* normal spinel magnesium aluminate: r2SCAN+rVV10 density 3.59 g/cm³, energy above competing phases -33 meV/atom, cohesive energy 6.26 eV/atom [experiment: density 3.6 g/cm³ (spinel, 298 K), cohesive energy 6.101 eV per atom]